Simulation summary

Formula; Space group; Case; Theory; Remark; Result
Ba2AgAu4As3; P-4m2; -; PBEsol+D3(BJ); -; density of states N(E) averaged over approximately EF ± 0.2 eV 0.284 states/eV per atom
PtAgZn6; P-6m2, No. 187; -; r²SCAN; -; density of states N(E) averaged over approximately EF ± 0.2 eV 0.278 states/eV per atom
Nb2C; P-3m1, No. 164; +2.4% biaxial strain in the (10-10) plane; HISS; -; "density of states N(E) averaged over approximately EF ± 0.2 eV 0.192 states/eV per atom; mean carrier speed at the Fermi energy 4.264 10⁵ m/s; strain energy Es 20.49 meV per atom; average in-plane stress (tensile positive) 10.76 GPa"
La3CoSn; Pm-3m, No. 221; +1.6% biaxial strain in the (111) plane; HSE; -; "density of states N(E) averaged over approximately EF ± 0.2 eV 0.595 states/eV per atom; strain energy Es 4.970 meV per atom; average in-plane stress (tensile positive) 1.663 GPa"
TaRuNi4; F-43m, No. 216; -; HSE; -; "density of states N(E) averaged over approximately EF ± 0.2 eV 0.686 states/eV per atom; spin polarization ratio near the Fermi energy -42.15 %; largest single-site spin moment (m_max) 1.063 μB"
Hf2Se3Te; P3m1, No. 156; -; optB88-vdW; -; density of states N(E) averaged over approximately EF ± 0.2 eV 0.190 states/eV per atom
VNb5; Cmmm, No. 65; at 7.5 GPa; HISS; doubtful: it relaxed to a cell whose proportions differ from the given one's by over 8%; density of states N(E) averaged over approximately EF ± 0.2 eV 1.013 states/eV per atom
Cu3Au-type PtCu3; -; -1.2% biaxial strain in the (001) plane; MS2; -; density of states N(E) averaged over approximately EF ± 0.2 eV 0.491 states/eV per atom